Calculated properties

a-Hf33.33O66.67, vanadium-for-Hf substitution, site average by HSE (remark: this method missed its lab check; a learned potential made the glass; often inside a band) -> vertical defect level above Ev, charge state -1 to -2 5.58 eV, energy separation from the vertical -1 → -2 level up to the conduction band edge 0.04 eV